| Compound | Symmetry | Case | Method | Remark | Result |
|---|---|---|---|---|---|
| cubic BaSi2 | - | biaxially strained by +1.5% in the (001) plane, cell otherwise fixed | r2SCAN meta-GGA | - | wavenumber of the lowest-lying optical phonon at the Brillouin zone centre (negative if imaginary) 54.97 cm^-1 |
| Li2SrCrO4 | #121 | - | AM05+U | doubtful | hole effective mass (harmonic mean over directions) 2.942 m_0 |
| Sc8BiSbTe6 | #42 | +2% uniaxial strain parallel to [010] | r2SCAN meta-GGA | - | longest Bi bond length in the first coordination shell 2.981 Å; ⟨ε⊥⟩ -0.798 % |
| Ta2Ru4CoNi | #123 | -2% uniaxial strain parallel to [001] | HSE06 hybrid DFT | - | near-Fermi-level density of states (DOS, window half-width ≈ 0.2 eV) 0.609 states/eV per atom |